Simulation summary

- Rb2FeSe2O6 in R-3m: PBE+U heat of formation -1.7 eV atom⁻¹
- RuNiAl2 in P4/mmm, +4.5% shear strain between [100] and [001]: GGA-PBEsol (remark: without LO-TO splitting) maximum zone-center phonon frequency (no LO-TO splitting) 390 cm⁻¹
- MoWSe4, two-dimensional structure: DFT-LDA calculated minimum direct energy gap 1.539 eV
- Ni4SiGe3 in Pm: GGA-PBEsol mean density of states in a window of roughly ±0.2 eV centred on EF 0.319 states/eV per atom
- NbSi5C6 in P3m1, on the lattice of GeSi5C6: GGA-PBE calculated energy band gap 0.0 eV
- ZrSi5N8 in I-4, on the lattice of GeSi5N8: HSE06@PBE calculated minimum direct energy gap 5.041 eV
- Mo2Ti in P-3m1: MACE-MPA-0 (machine-learned potential) B0 210 GPa
- FeCrSi2 in P21, +3% uniaxial strain along [100]: GGA-PBE calculated energy band gap 0.0 eV